Relaxed structures from a DFT study of these cases:
- the Ta-H pair (Ta on Mo's site and interstitial H) in Mo (Im-3m); 108-site supercell
- Ta on Mo's site in Mo (Im-3m); 108-site supercell
- interstitial H in Mo (Im-3m); 108-site supercell

They can include metastable forms, forms that only their symmetry keeps from distorting, and reference structures, such as a clean host or a free molecule. Many lattices were held, and may come from another functional. Learned potentials proposed many of the starting structures, and made any amorphous part.

A supercell with Ta in place of Mo and interstitial H (1 H, 107 Mo and 1 Ta atoms), relaxed in r2SCAN:
109
Lattice="0 -9.4647 -9.4647 9.4647 -9.4647 0 -9.4647 -9.4647 0" pbc="T T T"
Mo -6.303 -15.774 -9.462
Mo -3.154 -15.773 -9.462
Mo -0.001 -15.773 -9.462
Mo 3.148 -15.774 -9.462
Mo 1.589 -23.658 -7.889
Ta -1.577 -23.617 -7.913
Mo -4.736 -20.501 -7.888
Mo -1.577 -20.495 -7.89
Mo 1.581 -20.501 -7.888
Mo 4.733 -20.509 -7.888
Mo -7.88 -17.359 -7.889
Mo -4.731 -17.351 -7.886
Mo 1.576 -17.351 -7.886
Mo 4.725 -17.359 -7.889
Mo 7.887 -17.423 -7.93
Mo -1.577 -17.349 -7.888
Mo -4.728 -14.197 -7.886
Mo -1.577 -14.199 -7.887
Mo 1.573 -14.197 -7.886
Mo 4.721 -14.193 -7.889
Mo -1.577 -11.055 -7.89
Mo 1.577 -11.044 -7.888
H 7.887 -15.83 -7.026
Mo 0.016 -22.067 -6.297
Mo -6.307 -18.929 -6.311
Mo -3.154 -18.923 -6.311
Mo -0.001 -18.923 -6.311
Mo 3.152 -18.929 -6.311
Mo -9.389 -15.778 -6.269
Mo -6.296 -15.773 -6.307
Mo -3.151 -15.773 -6.311
Mo -0.003 -15.773 -6.311
Mo 3.141 -15.773 -6.307
Mo 6.234 -15.778 -6.269
Mo -6.304 -12.619 -6.31
Mo -3.154 -12.62 -6.312
Mo -0.001 -12.62 -6.312
Mo 3.149 -12.619 -6.31
Mo 6.294 -12.603 -6.297
Mo -3.159 -9.469 -6.31
Mo 0.004 -9.469 -6.31
Mo -1.577 -20.5 -4.732
Mo 1.576 -20.507 -4.734
Mo -4.73 -17.352 -4.731
Mo -1.577 -17.351 -4.735
Mo 1.575 -17.352 -4.731
Mo 4.723 -17.355 -4.725
Mo -7.874 -14.192 -4.721
Mo -4.73 -14.197 -4.731
Mo -1.577 -14.197 -4.736
Mo 1.575 -14.197 -4.731
Mo 4.719 -14.192 -4.721
Mo 7.887 -14.182 -4.711
Mo -4.733 -11.042 -4.731
Mo -1.577 -11.045 -4.736
Mo 1.578 -11.042 -4.731
Mo 4.734 -11.042 -4.734
Mo -1.577 -7.902 -4.718
Mo 1.587 -7.89 -4.725
Mo -3.154 -18.929 -3.158
Mo -0.001 -18.929 -3.158
Mo -6.306 -15.773 -3.152
Mo -3.153 -15.773 -3.159
Mo -0.002 -15.773 -3.159
Mo 3.152 -15.773 -3.152
Mo -6.308 -12.617 -3.153
Mo -3.154 -12.618 -3.161
Mo -0.001 -12.618 -3.161
Mo 3.153 -12.617 -3.153
Mo 6.309 -12.619 -3.151
Mo -6.311 -9.464 -3.154
Mo -3.156 -9.464 -3.155
Mo 0.001 -9.464 -3.155
Mo 3.156 -9.464 -3.154
Mo 0.001 -3.155 -3.151
Mo -3.156 -6.309 -3.145
Mo 0.001 -6.309 -3.145
Mo -1.577 -17.356 -1.589
Mo 1.576 -17.352 -1.577
Mo -4.736 -14.196 -1.581
Mo -1.577 -14.196 -1.588
Mo 1.581 -14.196 -1.581
Mo 4.732 -14.198 -1.575
Mo -7.884 -11.043 -1.58
Mo -4.732 -11.043 -1.577
Mo -1.577 -11.036 -1.584
Mo 1.577 -11.043 -1.577
Mo 4.729 -11.043 -1.58
Mo 7.887 -11.045 -1.58
Mo -4.733 -7.888 -1.576
Mo -1.577 -7.886 -1.577
Mo 1.578 -7.888 -1.576
Mo 4.733 -7.887 -1.577
Mo -1.577 -4.734 -1.574
Mo 1.577 -4.733 -1.575
Mo 0.022 -15.787 -0.023
Mo -3.172 -12.598 -0.02
Mo 0.018 -12.598 -0.02
Mo 3.16 -12.619 0
Mo -6.309 -9.465 0
Mo -3.154 -9.458 -0.001
Mo 0 -9.458 -0.001
Mo 3.154 -9.465 0
Mo 6.305 -9.477 -0.009
Mo 6.288 -6.322 -0.023
Mo -3.154 -3.157 -0.001
Mo -0.001 -3.157 -0.001
Mo 3.15 -3.154 0
Mo 0.004 -0.013 -0.009

A supercell with Ta in place of Mo and interstitial H (1 H, 107 Mo and 1 Ta atoms), relaxed in r2SCAN:
109
Lattice="0 -9.4647 -9.4647 9.4647 -9.4647 0 -9.4647 -9.4647 0" pbc="T T T"
Mo -3.155 -18.926 -9.462
Mo 0 -18.926 -9.462
Mo -3.154 -15.774 -9.463
Mo -0.001 -15.774 -9.463
Mo 7.887 -17.395 -7.954
Ta -1.577 -23.655 -7.893
Mo 1.592 -23.654 -7.892
Mo -4.736 -20.502 -7.887
Mo -1.577 -20.502 -7.886
Mo 1.581 -20.502 -7.887
Mo 4.733 -20.507 -7.888
Mo -7.88 -17.356 -7.891
Mo -4.731 -17.351 -7.887
Mo -1.577 -17.35 -7.884
Mo 1.576 -17.351 -7.887
Mo 4.725 -17.356 -7.891
Mo -4.729 -14.196 -7.887
Mo -1.577 -14.2 -7.886
Mo 1.574 -14.196 -7.887
Mo 4.718 -14.189 -7.892
Mo -1.577 -11.052 -7.889
Mo 1.577 -11.043 -7.888
Mo 0.014 -22.064 -6.297
Mo -6.306 -18.926 -6.311
Mo -3.154 -18.923 -6.31
Mo -0.001 -18.923 -6.31
Mo 3.151 -18.926 -6.311
H 7.887 -16.563 -6.312
Mo -9.394 -15.753 -6.299
Mo -6.297 -15.771 -6.31
Mo -3.152 -15.773 -6.311
Mo -0.003 -15.773 -6.311
Mo 3.142 -15.771 -6.31
Mo 6.239 -15.753 -6.299
Mo -6.303 -12.617 -6.31
Mo -3.153 -12.62 -6.311
Mo -0.002 -12.62 -6.311
Mo 3.148 -12.617 -6.31
Mo 6.296 -12.6 -6.297
Mo -3.166 -9.479 -6.31
Mo 0.011 -9.479 -6.31
Mo -1.577 -20.503 -4.73
Mo 1.576 -20.506 -4.735
Mo -4.731 -17.351 -4.732
Mo -1.577 -17.352 -4.735
Mo 1.576 -17.351 -4.732
Mo 4.729 -17.352 -4.73
Mo -7.875 -14.189 -4.725
Mo -4.73 -14.196 -4.733
Mo -1.577 -14.2 -4.734
Mo 1.575 -14.196 -4.733
Mo 4.72 -14.189 -4.725
Mo 7.887 -14.184 -4.713
Mo -1.577 -11.05 -4.732
Mo -4.733 -11.042 -4.73
Mo 1.578 -11.042 -4.73
Mo 4.734 -11.042 -4.735
Mo -1.577 -7.924 -4.666
Mo 1.581 -7.887 -4.73
Mo -3.154 -18.93 -3.157
Mo -0.001 -18.93 -3.157
Mo -6.308 -15.773 -3.155
Mo -3.154 -15.775 -3.16
Mo -0.001 -15.775 -3.16
Mo 3.153 -15.773 -3.155
Mo -6.309 -12.618 -3.153
Mo -3.154 -12.621 -3.158
Mo -0.001 -12.621 -3.158
Mo 3.154 -12.618 -3.153
Mo 6.309 -12.619 -3.151
Mo -6.31 -9.464 -3.155
Mo 3.155 -9.464 -3.155
Mo 0.001 -3.154 -3.151
Mo -3.158 -9.473 -3.145
Mo 0.004 -9.473 -3.145
Mo -3.159 -6.308 -3.148
Mo 0.004 -6.308 -3.148
Mo -1.577 -17.359 -1.592
Mo 1.576 -17.351 -1.578
Mo -4.736 -14.197 -1.582
Mo -1.577 -14.2 -1.585
Mo 1.581 -14.197 -1.582
Mo 4.732 -14.197 -1.577
Mo -7.884 -11.044 -1.58
Mo -4.732 -11.046 -1.575
Mo -1.577 -11.042 -1.577
Mo 1.577 -11.046 -1.575
Mo 4.73 -11.044 -1.58
Mo 7.887 -11.046 -1.58
Mo -4.733 -7.888 -1.576
Mo -1.577 -7.89 -1.566
Mo 1.578 -7.888 -1.576
Mo 4.733 -7.886 -1.578
Mo -1.577 -4.735 -1.571
Mo 1.578 -4.732 -1.577
Mo 0.016 -15.786 -0.018
Mo -3.17 -12.607 -0.013
Mo 0.015 -12.607 -0.013
Mo 3.16 -12.618 -0.001
Mo -9.46 -9.476 -0.01
Mo -6.309 -9.465 0
Mo 3.154 -9.465 0
Mo 6.306 -9.476 -0.01
Mo -6.305 -6.309 0
Mo 3.15 -6.309 0
Mo 6.294 -6.322 -0.018
Mo -3.154 -3.157 0
Mo -0.001 -3.157 0
Mo 3.15 -3.153 -0.001

A supercell with Ta in place of Mo and interstitial H (1 H, 107 Mo and 1 Ta atoms), relaxed in r2SCAN:
109
Lattice="0 -9.4647 -9.4647 9.4647 -9.4647 0 -9.4647 -9.4647 0" pbc="T T T"
Mo -3.154 -18.925 -9.463
Mo 0 -18.926 -9.461
Mo -3.153 -15.774 -9.462
Mo 0.001 -15.774 -9.461
Mo -3.155 -12.622 -9.464
Mo 7.923 -17.358 -7.957
Ta -1.578 -23.66 -7.889
Mo 1.583 -23.662 -7.888
Mo -4.737 -20.502 -7.887
Mo -1.579 -20.501 -7.886
Mo 1.579 -20.504 -7.887
Mo 4.725 -20.515 -7.891
Mo -7.876 -17.355 -7.888
Mo -4.73 -17.352 -7.887
Mo -1.577 -17.35 -7.884
Mo 1.577 -17.352 -7.886
Mo 4.718 -17.355 -7.9
Mo -4.732 -14.199 -7.887
Mo -1.578 -14.198 -7.887
Mo 1.574 -14.196 -7.886
Mo 4.72 -14.189 -7.891
Mo -1.576 -11.047 -7.891
Mo 1.577 -11.042 -7.889
Mo 0.011 -22.068 -6.297
Mo -6.309 -18.928 -6.31
Mo -3.155 -18.924 -6.31
Mo -0.003 -18.925 -6.31
Mo 3.147 -18.93 -6.31
H 7.122 -17.357 -6.308
Mo -9.441 -15.777 -6.297
Mo -6.306 -15.775 -6.31
Mo -3.155 -15.776 -6.311
Mo -0.003 -15.774 -6.311
Mo 3.144 -15.773 -6.31
Mo 6.263 -15.731 -6.297
Mo -6.309 -12.622 -6.31
Mo -3.157 -12.629 -6.311
Mo -0.004 -12.624 -6.311
Mo 3.148 -12.617 -6.31
Mo 6.294 -12.599 -6.296
Mo -3.189 -9.526 -6.31
Mo 0.011 -9.479 -6.31
Mo -1.579 -20.502 -4.73
Mo 1.574 -20.509 -4.734
Mo -4.73 -17.353 -4.733
Mo -1.577 -17.351 -4.736
Mo 1.577 -17.352 -4.733
Mo 4.722 -17.349 -4.723
Mo -7.884 -14.197 -4.728
Mo -4.733 -14.199 -4.733
Mo -1.579 -14.198 -4.735
Mo 1.575 -14.196 -4.733
Mo 4.721 -14.187 -4.725
Mo 7.888 -14.193 -4.723
Mo -4.74 -11.05 -4.728
Mo -1.576 -11.046 -4.729
Mo 1.578 -11.041 -4.73
Mo 4.733 -11.042 -4.734
Mo -1.542 -7.89 -4.661
Mo 1.584 -7.885 -4.733
Mo -3.153 -18.929 -3.157
Mo 0 -18.93 -3.158
Mo -6.308 -15.774 -3.155
Mo -3.154 -15.774 -3.161
Mo 0.001 -15.774 -3.161
Mo 3.154 -15.772 -3.155
Mo -6.312 -12.621 -3.154
Mo -3.155 -12.621 -3.159
Mo 0 -12.62 -3.158
Mo 3.153 -12.619 -3.153
Mo 6.31 -12.618 -3.151
Mo -6.31 -9.466 -3.155
Mo 3.157 -9.464 -3.155
Mo 0 -3.154 -3.15
Mo -3.155 -9.468 -3.15
Mo 0.008 -9.469 -3.144
Mo -3.156 -6.306 -3.146
Mo 0.008 -6.305 -3.141
Mo -1.575 -17.355 -1.594
Mo 1.579 -17.35 -1.579
Mo -4.736 -14.196 -1.582
Mo -1.577 -14.197 -1.585
Mo 1.583 -14.195 -1.582
Mo 4.732 -14.196 -1.576
Mo -7.884 -11.043 -1.579
Mo -4.731 -11.044 -1.575
Mo -1.577 -11.039 -1.578
Mo 1.578 -11.045 -1.574
Mo 4.731 -11.042 -1.579
Mo 7.888 -11.043 -1.58
Mo -4.73 -7.888 -1.574
Mo -1.574 -7.887 -1.564
Mo 1.581 -7.888 -1.575
Mo 4.737 -7.885 -1.581
Mo -1.577 -4.732 -1.573
Mo 1.579 -4.73 -1.576
Mo 0.02 -15.783 -0.022
Mo -3.169 -12.606 -0.013
Mo 0.013 -12.606 -0.013
Mo 3.157 -12.621 -0.001
Mo -9.456 -9.473 -0.011
Mo -6.308 -9.464 0
Mo 3.155 -9.466 0
Mo 6.309 -9.472 -0.005
Mo -6.305 -6.31 0
Mo 3.151 -6.308 0
Mo 6.296 -6.319 -0.018
Mo -0.001 -3.156 0.001
Mo 3.149 -3.154 -0.001
